With RPBE, we obtain for Al1 Au1 Fe1 Mn1 in F-43m, cubic (remark: doubtful) a density of states within about 0.2 eV of the Fermi level of 0.394 states/eV per atom and a spin polarisation near the Fermi level of 48.55 %.
Calculations on Ge4 Nb1 Sc1 in F222, orthorhombic (same cell size and shape as ScNbSi4) with r²SCAN yield a density of states within about 0.2 eV of the Fermi level of 0.296 states/eV per atom.
Calculations on Co1 Ge1 Pd1 Si1 in P4mm, tetragonal with AM05 yield a density of states within about 0.2 eV of the Fermi level of 0.542 states/eV per atom, a mean Fermi velocity of 3.294 10⁵ m/s and a largest spin moment on one atom of 0.101 μB.
With rSCAN, we obtain for Pt1 Si1 V1 in F-43m, cubic a density of states within about 0.2 eV of the Fermi level of 0.636 states/eV per atom, a mean Fermi velocity of 1.853 10⁵ m/s, a spin polarisation near the Fermi level of 100 % and a largest spin moment on one atom of 1.068 μB.
With r2SCAN+D3(BJ), we obtain for simple cubic elemental bismuth in Pm-3m, cubic a density of states within about 0.2 eV of the Fermi level of 0.506 states/eV per atom and a mean Fermi velocity of 17.96 10⁵ m/s.
Calculations on Ge2 La2 Mg1 in P4/mbm, tetragonal (-1% uniaxial strain parallel to [110]) with PBEsol yield a density of states within about 0.2 eV of the Fermi level of 0.386 states/eV per atom, an energy relative to the unstrained cell of 0.909 meV/atom and a uniaxial stress, positive in tension of -1.043 GPa.
With PBE, we obtain for Si3C2Ge in I-4m2 a density of states within about 0.2 eV of the Fermi level of 0.196 states/eV per atom.
With revPBE, we obtain for Ni2 Pb1 Zn1 in Fm-3m, cubic (same cell size and shape as Ni2ZnGe) a density of states within about 0.2 eV of the Fermi level of 0.405 states/eV per atom, a mean Fermi velocity of 7.721 10⁵ m/s and a largest spin moment on one atom of 0.000 μB.